- SiO2 in P3121, α-quartz structure, in hydrostatic tension: r²SCAN (remark: the structure may change to another form before the highest stress) shortest Si–O bond length at peak stress among bonds present in the unstrained crystal 1.8 Å, largest separation of initially neighbouring silicon and oxygen atoms at the highest stress reached 1.83 Å